DFT results

Crystal; experiment; Method; K0 [GPa]
chalcopyrite AlCuS₂; bulk modulus 99 GPa (chalcopyrite); MS2; 88